Simulation summary

According to r²SCAN, GdZr4C5 [P4/nmm] has a density of 7.04 g/cm³, an energy above competing phases of 110 meV/atom, a cohesive energy of 7.25 eV/atom and a states at Fermi level of 0.32 per eV per atom.
According to r2SCAN+rVV10, 3R-ZrCl2 [R3m] has a density of 4.19 g/cm³, an energy above competing phases of -108 meV/atom and a cohesive energy of 4.91 eV/atom.
According to PBE, Cs2Ni(CO3)2 [C2/m] has a density of 3.41 g/cm³, an energy above competing phases of -67 meV/atom and a cohesive energy of 5.23 eV/atom.
According to PBE, rock-salt YSb [Fm-3m] has a density of 5.86 g/cm³, an energy above competing phases of -227 meV/atom, a cohesive energy of 4.62 eV/atom and a states at Fermi level of 0.14 per eV per atom. Experimentally, it has a density of 5.97 g/cm³ (cubic) and a cohesive energy of 4.72 eV per atom (heats of formation).
According to r²SCAN, tetragonal CrYP [P4/nmm] has a density of 5.22 g/cm³, a cohesive energy of 4.65 eV/atom and a states at Fermi level of 0.439 per eV per atom.
According to r2SCAN+U, Fe2VF6 [P42/mnm] has a density of 4.13 g/cm³ and an energy above competing phases of 2 meV/atom.
At the r2SCAN+rVV10 level, cubic IrK2Cl6 [Fm-3m] shows a density of 3.62 g/cm³, an energy above competing phases of -66 meV/atom and a cohesive energy of 3.41 eV/atom.
According to r²SCAN, trigonal AuRb3BrF3 [P3m1] has a density of 4.59 g/cm³, an energy above competing phases of 85 meV/atom and a cohesive energy of 3.32 eV/atom.
At the r2SCAN+U level, RbCrF4 [P4/mbm] shows a density of 3.97 g/cm³ and an energy above competing phases of 1 meV/atom.
At the r²SCAN level, NaGeTaO5 [C2/c] shows a density of 5.76 g/cm³, an energy above competing phases of -10 meV/atom and a cohesive energy of 5.89 eV/atom.
At the PBE level, cubic Ti4H7 [P-43m] shows a density of 3.87 g/cm³, an energy above competing phases of 2 meV/atom, a cohesive energy of 3.83 eV/atom and a states at Fermi level of 0.55 per eV per atom.
At the r²SCAN level, cubic PdCaF6 [Fm-3m] shows a density of 3.04 g/cm³, an energy above competing phases of 27 meV/atom and a cohesive energy of 3.93 eV/atom. Experiment gives PdCaF6 (LiSbF6 type, R-3) a density of 3.8 g/cm³ (direct density measurement).
According to PBE, SiC [Pmn21] has a density of 3.11 g/cm³, an energy above competing phases of 52 meV/atom and a cohesive energy of 6.36 eV/atom. Experiment gives SiC (hexagonal or cubic) a density of 3.217 g/cm³. Experiment gives SiC (phase not stated) a cohesive energy of 1230 kJ/mol (298 K, enthalpy of atomization at 25 C).
According to r²SCAN, hexagonal TaRbF6 [P6_3/mmc] has a density of 3.02 g/cm³ and a cohesive energy of 5.24 eV/atom.
According to r2SCAN+rVV10, monoclinic CuTe2F [P2_1] has a density of 6.08 g/cm³, an energy above competing phases of 90 meV/atom and a cohesive energy of 3.16 eV/atom.
According to r²SCAN, hexagonal PbAg3Ca2 [P6/mmm] has a density of 6.85 g/cm³, an energy above competing phases of 66 meV/atom, a cohesive energy of 2.92 eV/atom and a states at Fermi level of 0.40 per eV per atom.
At the r²SCAN level, LaCrAsO [P4/nmm] shows a density of 6.19 g/cm³, an energy above competing phases of -24 meV/atom, a cohesive energy of 5.31 eV/atom and a states at Fermi level of 0.51 per eV per atom.
At the PBE level, tetragonal InCsI4 [I4_1] shows a density of 2.49 g/cm³, an energy above competing phases of 17 meV/atom and a cohesive energy of 2.29 eV/atom.
At the r2SCAN+rVV10 level, rhombohedral KOH [R3m] shows a density of 2.18 g/cm³, an energy above competing phases of 56 meV/atom and a cohesive energy of 3.46 eV/atom. Measurements on KOH (P21/m) find a density of 2.06 g/cm³ (298 K) and a cohesive energy of 980.82 kJ/mol (enthalpy of atomisation at 298 K).
At the r²SCAN level, hexagonal TaUN2 [P6_3/mmc] shows a density of 15.00 g/cm³, an energy above competing phases of 65 meV/atom, a cohesive energy of 7.17 eV/atom and a states at Fermi level of 0.27 per eV per atom.
At the r2SCAN+U+rVV10 level, orthorhombic CrCoBr4 [P2_12_12] shows a density of 4.73 g/cm³ and an energy above competing phases of 60 meV/atom.
According to r2SCAN+U, tetragonal Fe2MnO4 [I-42d] has a density of 4.25 g/cm³. When Fe2MnO4 (jacobsite, Fd-3m) is measured, the density is 4.99 g/cm³ (X-ray density).
At the r2SCAN+rVV10 level, tetragonal TcAgO4 [I-42m] shows a density of 5.14 g/cm³, an energy above competing phases of 59 meV/atom and a cohesive energy of 4.72 eV/atom.
At the r²SCAN level, tetragonal TiEuO3 shows a density of 6.98 g/cm³, an energy above competing phases of -55 meV/atom, a cohesive energy of 6.54 eV/atom and a states at Fermi level of 0.26 per eV per atom. In experiments on TiEuO3 (perovskite type, Pm-3m), the density is 6.952 g/cm³ (X-ray cell volume).
At the PBE level, hexagonal Zn2BeAu2 [P-6m2] shows a density of 11.32 g/cm³, an energy above competing phases of 70 meV/atom, a cohesive energy of 2.53 eV/atom and a states at Fermi level of 0.33 per eV per atom.
According to r2SCAN+rVV10, orthorhombic AuPb2Br3F2 [Cmcm] has a density of 7.70 g/cm³, an energy above competing phases of 37 meV/atom and a cohesive energy of 3.43 eV/atom.
According to r²SCAN, monoclinic Cr3Al5Mn4O16 [P2] has a density of 4.50 g/cm³, an energy above competing phases of -1 meV/atom and a cohesive energy of 5.82 eV/atom.
At the PBE level, CsCoHfI7 [R3m] shows a density of 4.78 g/cm³, an energy above competing phases of 74 meV/atom and a cohesive energy of 2.89 eV/atom.
At the r2SCAN+rVV10 level, KLaTe4 [P4/nbm] shows a density of 5.35 g/cm³ and a cohesive energy of 3.70 eV/atom.
At the PBE level, Ti2TaB6 [R-3m] shows a density of 7.18 g/cm³, an energy above competing phases of -17 meV/atom, a cohesive energy of 7.21 eV/atom and a states at Fermi level of 0.23 per eV per atom.
At the PBE level, tetragonal BaGeAs2 [I-42d] (ISPIN = 1) shows a density of 5.13 g/cm³, a cohesive energy of 3.47 eV/atom and a states at Fermi level of 0.01 per eV per atom.
According to r²SCAN, monoclinic AuAgF5 [C2/c] has a density of 5.79 g/cm³, an energy above competing phases of 14 meV/atom and a cohesive energy of 2.77 eV/atom.